Calculated properties

amorphous Si₄₂C₁₀O₆₄ cell representing H-free SiOC with 9 at.% C, one CO molecule, at one cell's bottleneck, in a ring of 6 Si, 1 C and 5 O atoms, centred 1.78 Å from the nearest atom of the undisturbed glass, closest contact C to O 2.30 Å, at the transition state by r2SCAN+rVV10 (remark: the glass is a bond-switching model; for the intact gas, which may also react with the glass) => overall charge on the molecule by Bader partitioning -0.08 e, bond distance within the molecule 1.148 Å, maximum host-atom displacement 0.64 Å, strain energy stored in the glass 0.96 eV
θ-Ni2Si in P63/mmc, r2SCAN structure by r2SCAN + Boltzmann transport with a constant relaxation time (remark: this method missed its lab check on Hall coefficients for a constant mean free path; the lattice has imaginary phonons at 295 K in one or more functionals) => ordinary low-field Hall coefficient R_H for B ∥ a at 295 K (negative for electrons) 0.349 ×10⁻¹⁰ m³/C, ordinary Hall coefficient R_0 in the low-field limit (T = 295 K, H ∥ c, negative for electrons) 1.87 ×10⁻¹⁰ m³/C, directionally averaged low-field Hall coefficient R_0 at T = 295 K 0.857 ×10⁻¹⁰ m³/C
the gas-phase abstraction SiH3Cl + H → SiH3 + HCl by transition-state theory with Eckart tunneling on PBE0-D3(BJ)//ωB97X-D3(BJ) (remark: a lower saddle may exist) => decadic logarithm of the reaction rate constant in cm³ per molecule per second at 100 °C in the high-pressure limit -19.4, decadic logarithm of the reaction rate constant in cm³ per molecule per second at 200 °C in the high-pressure limit -17.5, decadic logarithm of the reaction rate constant in cm³ per molecule per second at 300 °C in the high-pressure limit -16.2, decadic logarithm of the reaction rate constant in cm³ per molecule per second at 400 °C in the high-pressure limit -15.2
fluorinated monoclinic HfO2(-111), with 18.3 F per nm², reaction Hf(acnac)* + 3 F* → Hf vacancy + HfF3(acnac)(g) (acnac = 4-iminopent-2-en-2-olate) at a top Hf atom (originally bonded to already come out onto the surface, 6.3 Å from its site, and has 6 F), in a rebuilt form of the surface, 1.31 nm² cell by rev-vdW-DF2//r2SCAN+rVV10 (remark: not checked against measurements; the surface has many rebuilt forms, and lower ones may exist; the surface is metastable, as it has a lower form) => energy cost of releasing the etch product from the surface into the gas phase 2.60 eV